DFT results

LiMn3S4F2 (P-3m1), substitutional Cl on the S site (3-fold site), substitution level 1/12 / PBEsol+DMFT / largest lasting magnetic moment of any d shell in the paramagnetic regime 4.641 μ_B / highest instantaneous on-site magnetic moment of the d electrons 4.679 μ_B